r²SCAN gives Mg2CrFeAl2O8 (Imm2, No. 44) (remark: not the ground state) a polycrystalline longitudinal sound velocity of 8.551 km/s, a transverse acoustic velocity vT in polycrystalline form of 4.394 km/s and a Debye temperature (elastic) of 682.5 K.
PET-OMAD-S (machine-learned potential) predicts that NaSr4B3N6 (Im-3m) has a polycrystalline longitudinal sound velocity of 5.779 km/s, a transverse acoustic velocity vT in polycrystalline form of 3.317 km/s and a Debye temperature (elastic) of 444.7 K.
GGA-PBEsol gives InGa3AlP5 (Imm2, No. 44) a polycrystalline longitudinal sound velocity of 5.991 km/s, a transverse acoustic velocity vT in polycrystalline form of 3.402 km/s and a Debye temperature (elastic) of 407.1 K.
PET-OMAD-S (machine-learned potential) predicts that LiZrRhSn (F-43m) has a polycrystalline longitudinal sound velocity of 5.044 km/s, a transverse acoustic velocity vT in polycrystalline form of 2.716 km/s and a Debye temperature (elastic) of 355.3 K.
GGA-PBEsol gives Ca3Cu7MgZn (R3m, No. 160) a polycrystalline longitudinal sound velocity of 4.465 km/s, a transverse acoustic velocity vT in polycrystalline form of 2.165 km/s and a Debye temperature (elastic) of 284.7 K.
MACE-MPA-0 (machine-learned potential) gives Al2In4N5As (Cm, No. 8) a polycrystalline longitudinal sound velocity of 5.684 km/s, a transverse acoustic velocity vT in polycrystalline form of 2.962 km/s and a Debye temperature (elastic) of 393.7 K.
GGA-PBEsol gives Zr2TiPt2NiGe3 (Imm2, No. 44) a polycrystalline longitudinal sound velocity of 5.164 km/s, a transverse acoustic velocity vT in polycrystalline form of 2.726 km/s and a Debye temperature (elastic) of 348.0 K.
GGA-PBEsol gives BaSr2Ag3O6 (C2/m) (remark: doubtful: it relaxed to a cell whose proportions differ from the given one's by over 8%) a polycrystalline longitudinal sound velocity of 5.042 km/s, a transverse acoustic velocity vT in polycrystalline form of 2.773 km/s and a Debye temperature (elastic) of 372.1 K.
GGA-PBEsol gives TaCo2Ni (I-4m2, No. 119) a polycrystalline longitudinal sound velocity of 5.691 km/s, a transverse acoustic velocity vT in polycrystalline form of 3.051 km/s and a Debye temperature (elastic) of 445.3 K.
MACE-MPA-0+D3(BJ) (machine-learned potential) predicts that In7GaAl2P8Sb2 (Pm, No. 6) has a polycrystalline longitudinal sound velocity of 4.683 km/s, a transverse acoustic velocity vT in polycrystalline form of 2.308 km/s and a Debye temperature (elastic) of 262.1 K.
GGA-PBEsol gives Zn2Si2PSbAs2 (C2, No. 5) a polycrystalline longitudinal sound velocity of 5.305 km/s, a transverse acoustic velocity vT in polycrystalline form of 3.037 km/s and a Debye temperature (elastic) of 358.7 K.
PET-MAD-S 1.6 (machine-learned potential) predicts that Ra2CaWO6 (Fm-3m, No. 225) has a polycrystalline longitudinal sound velocity of 4.500 km/s, a transverse acoustic velocity vT in polycrystalline form of 2.620 km/s and a Debye temperature (elastic) of 345.4 K.
GGA-PBEsol predicts that Ga2Al3AsSb4 (Cm, No. 8) has a polycrystalline longitudinal sound velocity of 4.551 km/s, a transverse acoustic velocity vT in polycrystalline form of 2.582 km/s and a Debye temperature (elastic) of 282.7 K.
GGA-PBEsol gives MgZrSc5Sn (Amm2) a polycrystalline longitudinal sound velocity of 5.251 km/s, a transverse acoustic velocity vT in polycrystalline form of 2.981 km/s and a Debye temperature (elastic) of 350.6 K.
PET-OMat-S (machine-learned potential) gives Sr2CoVO6 (Fm-3m) a polycrystalline longitudinal sound velocity of 7.083 km/s, a transverse acoustic velocity vT in polycrystalline form of 4.115 km/s and a Debye temperature (elastic) of 604.8 K.
r²SCAN predicts that MnPd4Zn3 (Pmmm, No. 47) has a polycrystalline longitudinal sound velocity of 4.843 km/s, a transverse acoustic velocity vT in polycrystalline form of 2.422 km/s and a Debye temperature (elastic) of 334.1 K.
SevenNet-l3i5 (machine-learned potential) gives AuZnGe (F-43m, No. 216) a polycrystalline longitudinal sound velocity of 2.976 km/s, a transverse acoustic velocity vT in polycrystalline form of 0.540 km/s and a Debye temperature (elastic) of 68.19 K.
GGA-PBEsol gives SrCaSe2S2 (Pnc2, No. 30) a polycrystalline longitudinal sound velocity of 4.783 km/s, a transverse acoustic velocity vT in polycrystalline form of 2.746 km/s and a Debye temperature (elastic) of 317.6 K.
HSE gives NbCoSi (F-43m, No. 216) a polycrystalline longitudinal sound velocity of 7.421 km/s, a transverse acoustic velocity vT in polycrystalline form of 4.233 km/s and a Debye temperature (elastic) of 576.7 K.
GGA-PBEsol gives Fe2Pt3Al (Cmmm, No. 65) a polycrystalline longitudinal sound velocity of 4.867 km/s, a transverse acoustic velocity vT in polycrystalline form of 2.530 km/s and a Debye temperature (elastic) of 352.6 K.
r²SCAN predicts that rock-salt ScN (Fm-3m) has a polycrystalline longitudinal sound velocity of 10.13 km/s, a transverse acoustic velocity vT in polycrystalline form of 6.280 km/s and a Debye temperature (elastic) of 914.2 K. Measurements on ScN (Fm-3m) find a Debye temperature of 721 K.
GGA-PBEsol predicts that AuCrTe2 (R-3m, No. 166) has a polycrystalline longitudinal sound velocity of 3.002 km/s, a transverse acoustic velocity vT in polycrystalline form of 1.375 km/s and a Debye temperature (elastic) of 154.1 K.
SOGGA gives Mg2Cd2Te3S (Cm, No. 8) a polycrystalline longitudinal sound velocity of 3.608 km/s, a transverse acoustic velocity vT in polycrystalline form of 1.680 km/s and a Debye temperature (elastic) of 180.0 K.
GGA-PBEsol gives Li2TlAsSeS3 (Cm, No. 8) a polycrystalline longitudinal sound velocity of 3.292 km/s, a transverse acoustic velocity vT in polycrystalline form of 1.768 km/s and a Debye temperature (elastic) of 208.8 K.